Calculated properties

1. Co4Al5Si3 in P-43m: hybrid DFT (HSE06) calculated bandgap energy 0.0 eV
2. Pd<sub>2</sub>AuIn<sub>2</sub> in P3m1, trigonal: PET-OMat-S (machine-learned potential) Voigt–Reuss–Hill shear modulus 21.66 GPa, Young's modulus E in the Hill approximation 60.29 GPa, C11 121.7 GPa, C12 78.98 GPa, C13 67.52 GPa, C33 171.6 GPa